MgSi [#63] by r²SCAN → unscreened intraband plasma energy 5.78 eV, smallest principal Drude plasma energy ħω_p 5.13 eV, lowest plasmon energy 15.05 eV, opaque-surface solar absorptance α_sol 45 %, light transmittance τv of a 10 nm layer 34 %, bandwidth of hyperbolic dispersion 0.00 eV